Computed values

According to GGA-PBEsol, K2SrI4 (space group C2/m) has a V/N of 44.7 A^3/atom.
According to HSE, PtZnF4 (space group I-4) (using the PdZnF4 cell parameters) has a theoretical band gap of 3.89 eV.
According to PBEsol+SOC, VNbO4 (space group Cmm2) has a net magnetization of 0.33 μ_B/atom.
At the LDA level, L21 TiCu2Al (remark: without LO-TO splitting) shows a top zone-centre optical mode of 297 cm-1.
At the PET-OMat-S (machine-learned potential) level, Sc5Co4Pt (space group P4/mmm) shows a bulk modulus of 116 GPa.
According to r²SCAN, In4Sb3P (space group Cm) (+2% axial strain in the [001] direction) has a maximum first-shell Sb–neighbour separation r_max of 2.888 Å and a ⟨ε_⊥⟩ of -0.522 %.
At the r²SCAN level, W5Fe (space group P4/mmm) shows a V/N of 15.3 A^3/atom.
At the r²SCAN level, MgZn3S3Se (space group Amm2) shows a lowest zone-centre optic mode frequency (negative when imaginary) of 67.36 cm-1, an ε_∞ (isotropic average) of 5.199 and a static refractive index n(0) averaged over directions of 2.280.